Formula  Case  Functional  Cell parameter a [angstrom]  Average bond length at the dopant site (4 nearest neighbors) [angstrom]  Relative variation of the volume per atom [%]
zinc-blende aluminium arsenide  substitutional selenium impurity at the arsenic site, 1/16 substitution  DFT (PBE)  5.736  2.588  -0.014